{"compound": "Ca2SbH", "space_group": "Cmcm", "method": "diffusion Monte Carlo on cohesion (with LDA's fixed nodes, against r2SCAN)", "correction by diffusion Monte Carlo to the cohesive energy [eV per atom]": -0.15}
{"compound": "Al5LiS8", "space_group": "P-42m", "method": "diffusion Monte Carlo on cohesion (with LDA's fixed nodes, against r2SCAN)", "correction by diffusion Monte Carlo to the cohesive energy [eV per atom]": 0.05}
{"compound": "Li4Ca(BO3)2", "space_group": "Pnnm", "method": "diffusion Monte Carlo on cohesion (with LDA's fixed nodes, against r2SCAN)", "correction by diffusion Monte Carlo to the cohesive energy [eV per atom]": -0.01}
{"compound": "Ba2Sr(AsO4)2", "space_group": "R-3m", "method": "diffusion Monte Carlo on cohesion (with LDA's fixed nodes, against r2SCAN)", "correction by diffusion Monte Carlo to the cohesive energy [eV per atom]": -0.01}
{"compound": "NaP5", "space_group": "Pnma", "method": "diffusion Monte Carlo on cohesion (with LDA's fixed nodes, against r2SCAN)", "correction by diffusion Monte Carlo to the cohesive energy [eV per atom]": -0.07}
{"compound": "Mg2BN2Cl", "space_group": "C2/c", "method": "diffusion Monte Carlo on cohesion (with LDA's fixed nodes, against r2SCAN)", "correction by diffusion Monte Carlo to the cohesive energy [eV per atom]": -0.03}
{"compound": "Mg2BaO3", "space_group": "Immm", "method": "diffusion Monte Carlo on cohesion (with LDA's fixed nodes, against r2SCAN)", "correction by diffusion Monte Carlo to the cohesive energy [eV per atom]": -0.14}
{"compound": "Sr2Se3", "space_group": "P-1", "method": "diffusion Monte Carlo on cohesion (with LDA's fixed nodes, against r2SCAN+rVV10)", "correction by diffusion Monte Carlo to the cohesive energy [eV per atom]": -0.17}
{"compound": "AlYTeO6", "space_group": "P-31c", "method": "diffusion Monte Carlo on cohesion (with LDA's fixed nodes, against r2SCAN+rVV10)", "correction by diffusion Monte Carlo to the cohesive energy [eV per atom]": -0.26}
{"compound": "SbAsSe3", "space_group": "P2_1/c", "method": "diffusion Monte Carlo on cohesion (with LDA's fixed nodes, against r2SCAN+rVV10)", "correction by diffusion Monte Carlo to the cohesive energy [eV per atom]": -0.12}
{"compound": "SiTeS", "space_group": "C2/m", "method": "diffusion Monte Carlo on cohesion (with LDA's fixed nodes, against r2SCAN+rVV10)", "correction by diffusion Monte Carlo to the cohesive energy [eV per atom]": -0.09}
{"compound": "YNa2KBr6", "space_group": "R3", "method": "diffusion Monte Carlo on cohesion (with LDA's fixed nodes, against r2SCAN+rVV10)", "correction by diffusion Monte Carlo to the cohesive energy [eV per atom]": 0.01}